First-principles data

C on S's site beside a vacancy of S across the layer in free-standing monolayer 2H-MoS2 was studied in rev-vdW-DF2 (remark: not checked against measurements), where its binding energy (positive if they attract) (between neutral defects) equals 1.13 eV.